Crystal, Space group, System, Functional, Cell volume per atom [Å³/atom]
In2O, Pn-3m, -, PET-OMat-S (machine-learned potential), 22.8
MnFeNi, #44, +1.2% (001) biaxial strain, MEAM (force field), 11.9
TiNbN₂, #123, -0.8% [001] uniaxial strain, DFT (PBEsol), 9.9
Sn5Ge7, C2, +3% biaxial strain in the (010) plane, MACE-MPA-0 (machine-learned potential), 26.5
ordered Mg₀.₅Cd₀.₅Se, #160, -1% (101̄0) biaxial strain, PET-MAD-S 1.6 (machine-learned potential), 27.3
IrNiGe, #38, -, MACE-MPA-0 (machine-learned potential), 13.6
MgSnO₂, #166, -, DFT (PBE), 13.4
CuSiP₂, #122, +2.4% (001) biaxial strain, PET-OMat-S (machine-learned potential), 18.3